rhombohedral Y₃MnIr₈ (space group R3m); DFT (r2SCAN); unsigned on-site spin magnetic moment (Mn, w/ SOC): 4.39 μ_B
OsTe2Cl12 (space group P-1); r2SCAN+rVV10; unsigned on-site spin magnetic moment (Os, w/ SOC): 1.05 μ_B
NaLaNiWO6 (space group P21/m); r2SCAN+U; unsigned on-site spin magnetic moment (Ni, w/ SOC): 1.70 μ_B
tetragonal PuPdPt₂ (space group P4/mmm); DFT (r2SCAN); unsigned on-site spin magnetic moment (Pu, w/ SOC): 4.07 μ_B
K2Li2PuO4 (space group C2/m); DFT (r2SCAN); unsigned on-site spin magnetic moment (Pu, w/ SOC): 3.36 μ_B
orthorhombic BaEuSn (space group Pnma); DFT (r2SCAN); unsigned on-site spin magnetic moment (Eu, w/ SOC): 6.92 μ_B
Ra2VSe4 (space group P21/m); r2SCAN+rVV10; unsigned on-site spin magnetic moment (V, w/ SOC): 0.97 μ_B
trigonal Ac₃CuAl₂O₉ (space group P-3m1); DFT (r2SCAN); unsigned on-site spin magnetic moment (Cu, w/ SOC): 1.01 μ_B
tetragonal CoRhSn₄ (space group I4/mcm); DFT (r2SCAN); unsigned on-site spin magnetic moment (Co, w/ SOC): 1.48 μ_B
monoclinic Li₂UBr₆ (space group C2/m); r2SCAN+U; unsigned on-site spin magnetic moment (U, w/ SOC): 1.85 μ_B; net μ_spin (SOC): 1.90 μB per formula unit
triclinic CaIrBO₅ (space group P-1); DFT (r2SCAN); unsigned on-site spin magnetic moment (Ir, w/ SOC): 0.44 μ_B
monoclinic Rb₂U₂SnTe₆ (space group C2/m); r2SCAN+rVV10; unsigned on-site spin magnetic moment (U, w/ SOC): 2.10 μ_B